Calculated properties

GeN [Pnnm] / WC / modulus of rigidity (Hill average): 51.46 GPa / E_Hill: 123.7 GPa / νH: 0.202 / polycrystalline P-wave velocity: 5.282 km s⁻¹ / isotropic aggregate VS: 3.229 km s⁻¹